Calculated properties

[DFT (r2SCAN)] NiZn, slab cut parallel to the (110) plane, thickness ≈ 12 Å, Ag substituted for the outermost Zn: calculated E_gap = 0.00 eV
[DFT-LDA] rock-salt cadmium sulfide (space group Fm3̄m), (1 1 0) slab, film thickness 13.4 Å: calculated E_gap = 0.00 eV [experiment: bulk CdS (hexagonal (greenockite)): band gap 2.42 eV (direct)]